Ga2AlP3 in No. 156 was studied in r²SCAN+D3(BJ), where its mean electron mass equals 0.38 electron masses. Within PBE, Ga5AlN6 in No. 8 (+2.4% biaxial strain in the (001) plane) is found to have a mean electron mass of 0.17 electron masses. Within PBEsol, Na2InScF6 in No. 225 is found to have a mean electron mass of 0.78 electron masses. Within LDA, SnO in Pmn21 is found to have a mean electron mass of 0.30 electron masses.